First-principles data

formula & theory & remark & result \\
\hline
H_i in a-In-Si-O (In:Si = 14:1) & HSE06 & a learned potential made the glass; not checked against measurements; the RPA puts such levels lower in energy; some of its traps are shallow in r2SCAN, and may ionise in a larger cell & σ over samples of E(+1/-1), each charge state at its most stable site 0.14 eV \\
hydrogen interstitial (H_i) in a-In-Ga-Sn-O with In:Ga:Sn = 4:1:1 & r²SCAN & a learned potential made the glass; not checked against measurements; the RPA puts such levels lower in energy & standard deviation across samples of the (+1/-1) charge transition level, using the most stable site for each charge state (hydride only for charge -1) 0.11 eV \\
H_i in a-In-Hf-O (In:Hf = 5:1) & HSE06 (relaxed in HSE06) & a learned potential made the glass; not checked against measurements; the RPA puts such levels lower in energy; some of its traps are shallow in r2SCAN, and may ionise in a larger cell & σ over samples of E(+1/-1), each charge state at its most stable site 0.20 eV \\